Calculated properties

compound	case	method	remark	result
bare Si(100), with buckled dimers (p(2×2))	surface Si atom (bonded to 3 Si, and to Cl of the adsorbate; 0.4 Å below the adsorbate-free surface's top heavy atom; one of 2 alike) beside intact adsorbed GaCl3, coverage 0.85 per nm²	r2SCAN ΔSCF on r2SCAN+rVV10 geometries	its lab check passed, but had no case like this; partly dissociated, with a bond stretched by over 18%; at best metastable, as a reacted form is lower	binding energy Eb of the silicon 2p3/2 level with respect to the vacuum level of the surface without adsorbates (calibrated to one measured line) 104.94 eV; Si 2p3/2 relative binding energy (substrate line set to zero) 0.69 eV; Si 2p3/2 BE shift from the substrate line (initial-state part only) 0.64 eV; final-state contribution to the Si 2p3/2 core-level shift relative to the substrate peak 0.05 eV
(101) surface of α-cristobalite SiO₂ with OCH₃ at a coverage of 4.9 nm⁻²	surface Si atom (bonded to 4 O; 2.8 Å below the surface's top heavy atom; one of 4 alike)	r2SCAN ΔSCF on r2SCAN+rVV10 geometries	its lab check passed, but had no case like this	Si 2p3/2 photoelectron peak position on a vacuum-referenced binding-energy scale calibrated with one experimental line 107.46 eV; Si 2p3/2 relative binding energy (substrate line set to zero) -0.15 eV; Si 2p3/2 BE shift from the substrate line (initial-state part only) -0.15 eV; final-state contribution to the Si 2p3/2 core-level shift relative to the substrate peak 0.00 eV